r2SCAN+rVV10 gives Rb2AgVSe4 (Fddd) a formation energy of -1.01 eV/atom.
r2SCAN+U gives cubic Cs2TlFeF6 (Fm-3m) a formation energy of -2.73 eV/atom.